Simulation summary

When an O atom (neighbours In at 2.06 Å (which has 5 O), In at 2.10 Å (5 O), In at 2.12 Å (5 O), Zn at 2.23 Å (5 O)) in amorphous InGaZnO4 of low density (5.53 g/cm³) (defect-free, quenched sample 4, 1 eV broadening, energy scale calibrated to ZnO's measured peak) is calculated with LAK with a full core hole on r2SCAN geometries (remark: such values missed their lab check; a learned potential made the glass), the O K-edge absorption threshold (taken at a cross-section of 0.25 Mb) is 531.74 eV, the O K-edge absorption centroid position in the 528–548 eV window is 538.36 eV, the O K-edge NEXAFS peak position (1st of 4) is 534.1 eV, the O K-edge NEXAFS peak energy (2nd peak out of 4) is 535.7 eV, the O K-edge absorption peak energy (3rd of 4 peaks) is 540.0 eV and the O K-edge XANES peak energy (peak 4 of 4) is 542.4 eV.
We ran LAK with a full core hole on r2SCAN geometries on an O atom (of a hydroxyl; neighbours In at 2.18 Å (which has 6 O), In at 2.19 Å (6 O), In at 2.27 Å (5 O); H at 0.984 Å; 0.98 Å from the defect) at interstitial H (charge +1; as a hydroxyl; nearest metals In at 2.3 Å, In at 2.5 Å, In at 2.6 Å, Ga at 2.6 Å and In at 3.2 Å) in amorphous InGaZnO_x (In/Ga/Zn molar ratio 5/1/3) (broadening of 1 eV, energy axis shifted so the ZnO peak matches experiment) (remark: such values missed their lab check; a learned potential made the glass) and found that its O K-edge absorption threshold (taken at a cross-section of 0.25 Mb) is 533.89 eV, its O K-edge absorption centroid position in the 528–548 eV window is 539.28 eV, its O K-edge NEXAFS peak position (1st of 2) is 536.1 eV and its O K-edge NEXAFS peak energy (2nd peak out of 2) is 540.1 eV.
We ran r2SCAN with a full core hole on an O atom (neighbours In at 2.05 Å (which has 6 O), In at 2.11 Å (6 O), In at 2.20 Å (6 O), In at 2.23 Å (6 O)) in amorphous In2O3 (sample 4, generated by quenching, no defect introduced, smeared by 1 eV, energy axis anchored to the peak position measured for ZnO) (remark: such values missed their lab check; a learned potential made the glass) and found that its O K-edge absorption threshold (taken at a cross-section of 0.25 Mb) is 532.20 eV, its O K-edge absorption centroid position in the 528–548 eV window is 538.24 eV, its O K-edge NEXAFS peak position (1st of 2) is 533.8 eV and its O K-edge NEXAFS peak energy (2nd peak out of 2) is 537.3 eV.
We ran r2SCAN with a full core hole on an O atom (neighbours Zn at 2.06 Å (which has 4 O), Zn at 2.07 Å (5 O), In at 2.07 Å (5 O), In at 2.19 Å (5 O); 2.52 Å from the defect) at an O vacancy (charge +2; the missing O was bonded to 3 In and 1 Zn; nearest metals Zn at 2.1 Å, In at 2.4 Å, In at 2.6 Å, In at 2.7 Å and Zn at 2.8 Å) in non-crystalline In-Zn oxide of metal composition In:Zn = 1:1 (broadening of 1 eV, energy axis shifted so the ZnO peak matches experiment) (remark: such values missed their lab check; a learned potential made the glass) and found that its O K-edge absorption threshold (taken at a cross-section of 0.25 Mb) is 531.66 eV, its O K-edge absorption centroid position in the 528–548 eV window is 538.48 eV, its O K-edge NEXAFS peak position (1st of 4) is 534.6 eV, its O K-edge NEXAFS peak energy (2nd peak out of 4) is 538.5 eV, its O K-edge absorption peak energy (3rd of 4 peaks) is 542.5 eV and its O K-edge XANES peak energy (peak 4 of 4) is 546.3 eV.
When an O atom (of a hydroxyl; neighbours Zn at 2.02 Å (which has 4 O), Zn at 2.05 Å (4 O), In at 2.30 Å (6 O); H at 0.993 Å; 0.99 Å from the defect) at interstitial H (charge +1; as a hydroxyl; nearest metals Zn at 2.3 Å, Zn at 2.4 Å, In at 2.7 Å, In at 2.8 Å and Ga at 2.9 Å) in amorphous InGaZnO_x (In/Ga/Zn molar ratio 4/2/3) (broadening of 1 eV, energy axis shifted so the ZnO peak matches experiment) is calculated with LAK with a full core hole on r2SCAN geometries (remark: such values missed their lab check; a learned potential made the glass; the structure isn't a minimum in HSE06; includes a lasting rearrangement of the glass), the O K-edge absorption threshold (taken at a cross-section of 0.25 Mb) is 533.65 eV, the O K-edge absorption centroid position in the 528–548 eV window is 539.36 eV and the energy of the absorption maximum in the single-peaked O K-edge spectrum is 538.9 eV.
We ran r2SCAN with half a core hole on an O atom (neighbours Ga at 1.89 Å (which has 4 O), Zn at 1.97 Å (3 O), Zn at 2.09 Å (5 O), In at 2.16 Å (5 O); 2.58 Å from the defect) at an O vacancy (charge +2; the missing O was bonded to 2 In and 2 Zn; nearest metals In at 2.2 Å, In at 2.3 Å, Zn at 2.4 Å, Zn at 2.8 Å and Zn at 3.0 Å) in amorphous InGaZnO_x (In/Ga/Zn molar ratio 3/1/1) (broadening of 1 eV, energy axis shifted so the ZnO peak matches experiment) (remark: such values missed their lab check; a learned potential made the glass) and found that its O K-edge absorption threshold (taken at a cross-section of 0.25 Mb) is 532.57 eV, its O K-edge absorption centroid position in the 528–548 eV window is 538.81 eV, its O K-edge NEXAFS peak position (1st of 2) is 535.1 eV and its O K-edge NEXAFS peak energy (2nd peak out of 2) is 538.2 eV.
When an O atom (neighbours Ga at 1.89 Å (which has 4 O), In at 2.05 Å (4 O), In at 2.10 Å (5 O); 2.53 Å from the defect) at an O vacancy (charge +2; the missing O was bonded to 3 In and 1 Ga; nearest metals In at 2.2 Å, Ga at 2.3 Å, In at 2.5 Å, In at 2.6 Å and Ga at 3.8 Å) in non-crystalline In-Ga oxide of metal composition In:Ga = 1:1 (broadening of 1 eV, energy axis shifted so the ZnO peak matches experiment) is calculated with r2SCAN with a full core hole (remark: such values missed their lab check; a learned potential made the glass), the O K-edge absorption threshold (taken at a cross-section of 0.25 Mb) is 531.82 eV, the O K-edge absorption centroid position in the 528–548 eV window is 538.45 eV, the O K-edge NEXAFS peak position (1st of 4) is 533.2 eV, the O K-edge NEXAFS peak energy (2nd peak out of 4) is 535.4 eV, the O K-edge absorption peak energy (3rd of 4 peaks) is 537.7 eV and the O K-edge XANES peak energy (peak 4 of 4) is 543.9 eV.
We ran LAK with a full core hole on r2SCAN geometries on an O atom (neighbours Zn at 1.87 Å (which has 4 O), In at 2.16 Å (6 O), In at 2.25 Å (5 O), In at 2.26 Å (5 O); 2.75 Å from the defect) at an O vacancy (charge +2; the missing O was bonded to 3 In and 1 Zn; nearest metals In at 2.2 Å, In at 2.2 Å, In at 2.4 Å, Zn at 2.9 Å and In at 3.6 Å) in amorphous InGaZnO_x (In/Ga/Zn molar ratio 2/1/1) (broadening of 1 eV, energy axis shifted so the ZnO peak matches experiment) (remark: such values missed their lab check; a learned potential made the glass; includes a lasting rearrangement of the glass) and found that its O K-edge absorption threshold (taken at a cross-section of 0.25 Mb) is 531.47 eV, its O K-edge absorption centroid position in the 528–548 eV window is 538.49 eV, its O K-edge NEXAFS peak position (1st of 4) is 533.8 eV, its O K-edge NEXAFS peak energy (2nd peak out of 4) is 538.4 eV, its O K-edge absorption peak energy (3rd of 4 peaks) is 541.8 eV and its O K-edge XANES peak energy (peak 4 of 4) is 543.6 eV.
When an O atom (neighbours Zn at 1.90 Å (which has 4 O), Zn at 2.04 Å (4 O), In at 2.14 Å (5 O), In at 2.19 Å (6 O)) in amorphous In-Zn oxide (In:Zn = 1:3) (defect-free, quenched sample 2, 1 eV broadening, energy scale calibrated to ZnO's measured peak) is calculated with r2SCAN with a full core hole (remark: such values missed their lab check; a learned potential made the glass), the O K-edge absorption threshold (taken at a cross-section of 0.25 Mb) is 531.89 eV, the O K-edge absorption centroid position in the 528–548 eV window is 538.57 eV, the O K-edge NEXAFS peak position (1st of 3) is 534.1 eV, the O K-edge NEXAFS peak energy (2nd peak out of 3) is 538.4 eV and the O K-edge absorption peak energy (3rd of 3 peaks) is 546.5 eV.
When an O atom (neighbours Ga at 1.87 Å (which has 4 O), Ga at 1.97 Å (5 O), Zn at 2.00 Å (4 O), In at 2.63 Å (6 O)) in amorphous InGaZnO_x (In/Ga/Zn molar ratio 3/1/2) (sample 4, generated by quenching, no defect introduced, smeared by 1 eV, energy axis anchored to the peak position measured for ZnO) is calculated with LAK with a full core hole on r2SCAN geometries (remark: such values missed their lab check; a learned potential made the glass), the O K-edge absorption threshold (taken at a cross-section of 0.25 Mb) is 532.50 eV, the O K-edge absorption centroid position in the 528–548 eV window is 538.79 eV, the O K-edge NEXAFS peak position (1st of 2) is 534.6 eV and the O K-edge NEXAFS peak energy (2nd peak out of 2) is 538.2 eV.
When an O atom (of a hydroxyl; neighbours Zn at 1.99 Å (which has 4 O), Zn at 2.04 Å (5 O), Zn at 2.14 Å (5 O); H at 0.984 Å; 0.98 Å from the defect) at interstitial H (charge +1; as a hydroxyl; nearest metals Zn at 2.3 Å, Zn at 2.4 Å, Zn at 2.4 Å, Zn at 2.6 Å and Zn at 2.7 Å) in amorphous In-Ga-Zn oxide (In:Ga:Zn = 1:1:4) (1 eV broadening, energy scale calibrated to ZnO's measured peak) is calculated with r2SCAN with a full core hole (remark: such values missed their lab check; a learned potential made the glass; includes a lasting rearrangement of the glass), the O K-edge absorption threshold (taken at a cross-section of 0.25 Mb) is 533.97 eV, the O K-edge absorption centroid position in the 528–548 eV window is 539.42 eV, the O K-edge NEXAFS peak position (1st of 2) is 537.1 eV and the O K-edge NEXAFS peak energy (2nd peak out of 2) is 538.3 eV.
When the mean spectrum of 8 random O atoms in amorphous InGaZnO_x (In/Ga/Zn molar ratio 1/2/1) (sample 1, generated by quenching, no defect introduced, smeared by 1 eV, energy axis anchored to the peak position measured for ZnO) is calculated with r2SCAN with a full core hole (remark: such values missed their lab check; a learned potential made the glass), the O K-edge absorption threshold (taken at a cross-section of 0.25 Mb) is 532.09 eV, the O K-edge absorption centroid position in the 528–548 eV window is 538.47 eV and the energy of the absorption maximum in the single-peaked O K-edge spectrum is 535.4 eV.
We ran r2SCAN with a full core hole on an O atom (neighbours Ga at 1.85 Å (which has 4 O), In at 2.04 Å (5 O), In at 2.22 Å (5 O); 2.87 Å from the defect) at an O vacancy (charge +2; the missing O was bonded to 3 In; nearest metals In at 2.3 Å, In at 2.5 Å, In at 3.0 Å, In at 3.2 Å and In at 3.5 Å) in amorphous InGaZnO_x (In/Ga/Zn molar ratio 10/1/1) (broadening of 1 eV, energy axis shifted so the ZnO peak matches experiment) (remark: such values missed their lab check; a learned potential made the glass) and found that its O K-edge absorption threshold (taken at a cross-section of 0.25 Mb) is 531.33 eV, its O K-edge absorption centroid position in the 528–548 eV window is 538.35 eV, its O K-edge NEXAFS peak position (1st of 3) is 532.8 eV, its O K-edge NEXAFS peak energy (2nd peak out of 3) is 534.2 eV and its O K-edge absorption peak energy (3rd of 3 peaks) is 538.1 eV.
We ran r2SCAN with half a core hole on an O atom (of a hydroxyl; neighbours Zn at 1.98 Å (which has 4 O), In at 2.19 Å (5 O), In at 2.53 Å (6 O); H at 0.970 Å; 0.97 Å from the defect) at interstitial H (charge +1; as a hydroxyl; nearest metals Zn at 2.3 Å, In at 2.6 Å, In at 2.8 Å, Ga at 2.8 Å and Zn at 3.3 Å) in amorphous In-Ga-Zn oxide (In:Ga:Zn = 1:1:2) (1 eV broadening, energy scale calibrated to ZnO's measured peak) (remark: such values missed their lab check; a learned potential made the glass) and found that its O K-edge absorption threshold (taken at a cross-section of 0.25 Mb) is 533.65 eV, its O K-edge absorption centroid position in the 528–548 eV window is 539.85 eV, its O K-edge NEXAFS peak position (1st of 3) is 536.3 eV, its O K-edge NEXAFS peak energy (2nd peak out of 3) is 538.3 eV and its O K-edge absorption peak energy (3rd of 3 peaks) is 543.9 eV.
When an O atom (neighbours Ga at 1.81 Å (which has 5 O), Ga at 1.84 Å (4 O), Ga at 1.88 Å (5 O)) in amorphous Ga2O3 (sample 1, generated by quenching, no defect introduced, smeared by 1 eV, energy axis anchored to the peak position measured for ZnO) is calculated with LAK with a full core hole on r2SCAN geometries (remark: such values missed their lab check; a learned potential made the glass), the O K-edge absorption threshold (taken at a cross-section of 0.25 Mb) is 533.44 eV, the O K-edge absorption centroid position in the 528–548 eV window is 538.91 eV, the O K-edge NEXAFS peak position (1st of 2) is 535.2 eV and the O K-edge NEXAFS peak energy (2nd peak out of 2) is 537.6 eV.
When an O atom (of a hydroxyl; neighbours Zn at 1.94 Å (which has 4 O), Zn at 1.98 Å (4 O), Zn at 2.16 Å (4 O); H at 0.998 Å; 1.0 Å from the defect) at interstitial H (charge +1; as a hydroxyl; nearest metals Zn at 2.2 Å, Zn at 2.4 Å, Ga at 2.4 Å, Zn at 2.5 Å and Zn at 2.5 Å) in amorphous InGaZnO_x (In/Ga/Zn molar ratio 1/3/2) (broadening of 1 eV, energy axis shifted so the ZnO peak matches experiment) is calculated with LAK with a full core hole on r2SCAN geometries (remark: such values missed their lab check; a learned potential made the glass), the O K-edge absorption threshold (taken at a cross-section of 0.25 Mb) is 533.91 eV, the O K-edge absorption centroid position in the 528–548 eV window is 539.91 eV, the O K-edge NEXAFS peak position (1st of 3) is 535.6 eV, the O K-edge NEXAFS peak energy (2nd peak out of 3) is 538.6 eV and the O K-edge absorption peak energy (3rd of 3 peaks) is 540.8 eV.
We ran r2SCAN with half a core hole on an O atom (of a hydroxyl; neighbours Ga at 1.99 Å (which has 4 O), In at 2.24 Å (6 O), In at 2.25 Å (6 O); H at 0.988 Å; 0.99 Å from the defect) at interstitial H (charge +1; as a hydroxyl; nearest metals In at 2.6 Å, Ga at 2.6 Å, In at 2.7 Å, Ga at 2.7 Å and Ga at 3.0 Å) in amorphous In-Ga-Zn oxide (In:Ga:Zn = 2:2:1) (1 eV broadening, energy scale calibrated to ZnO's measured peak) (remark: such values missed their lab check; a learned potential made the glass) and found that its O K-edge absorption threshold (taken at a cross-section of 0.25 Mb) is 534.12 eV, its O K-edge absorption centroid position in the 528–548 eV window is 540.17 eV, its O K-edge NEXAFS peak position (1st of 3) is 535.7 eV, its O K-edge NEXAFS peak energy (2nd peak out of 3) is 539.8 eV and its O K-edge absorption peak energy (3rd of 3 peaks) is 541.2 eV.
We ran r2SCAN with a full core hole on an O atom (neighbours Ga at 1.84 Å (which has 4 O), Ga at 1.88 Å (4 O), Zn at 1.98 Å (4 O); 3.63 Å from the defect) at an O vacancy (charge 0; the missing O was bonded to 2 Ga and 1 Zn; nearest metals Ga at 1.3 Å, Ga at 1.3 Å, Zn at 3.0 Å, Zn at 3.0 Å and Zn at 3.5 Å) in amorphous In-Ga-Zn oxide (In:Ga:Zn = 1:3:6) (1 eV broadening, energy scale calibrated to ZnO's measured peak) (remark: such values missed their lab check; a learned potential made the glass; includes a lasting rearrangement of the glass) and found that its O K-edge absorption threshold (taken at a cross-section of 0.25 Mb) is 532.71 eV, its O K-edge absorption centroid position in the 528–548 eV window is 538.77 eV, its O K-edge NEXAFS peak position (1st of 3) is 534.8 eV, its O K-edge NEXAFS peak energy (2nd peak out of 3) is 537.6 eV and its O K-edge absorption peak energy (3rd of 3 peaks) is 546.3 eV.
When an O atom (neighbours Zn at 1.93 Å (which has 4 O), In at 2.07 Å (4 O), Zn at 2.14 Å (5 O), In at 2.55 Å (5 O)) in amorphous InGaZnO_x (In/Ga/Zn molar ratio 2/1/2) (quenched sample #1, defects: none, rearranged to lower energy, broadening: 1 eV, energy calibration: measured ZnO peak) is calculated with r2SCAN with a full core hole (remark: such values missed their lab check; a learned potential made the glass), the O K-edge absorption threshold (taken at a cross-section of 0.25 Mb) is 531.36 eV, the O K-edge absorption centroid position in the 528–548 eV window is 538.04 eV, the O K-edge NEXAFS peak position (1st of 3) is 533.1 eV, the O K-edge NEXAFS peak energy (2nd peak out of 3) is 537.3 eV and the O K-edge absorption peak energy (3rd of 3 peaks) is 543.6 eV.
We ran r2SCAN with half a core hole on an O atom (neighbours Zn at 1.91 Å (which has 4 O), In at 2.15 Å (5 O), In at 2.35 Å (6 O), In at 2.43 Å (6 O); 2.79 Å from the defect) at an O vacancy (charge +2; the missing O was bonded to 2 In and 2 Zn; nearest metals Zn at 1.9 Å, In at 2.2 Å, In at 2.3 Å, Zn at 2.6 Å and Ga at 3.2 Å) in amorphous InGaZnO_x (In/Ga/Zn molar ratio 5/1/6) (broadening of 1 eV, energy axis shifted so the ZnO peak matches experiment) (remark: such values missed their lab check; a learned potential made the glass) and found that its O K-edge absorption threshold (taken at a cross-section of 0.25 Mb) is 530.86 eV, its O K-edge absorption centroid position in the 528–548 eV window is 538.23 eV, its O K-edge NEXAFS peak position (1st of 4) is 533.5 eV, its O K-edge NEXAFS peak energy (2nd peak out of 4) is 536.6 eV, its O K-edge absorption peak energy (3rd of 4 peaks) is 538.5 eV and its O K-edge XANES peak energy (peak 4 of 4) is 545.9 eV.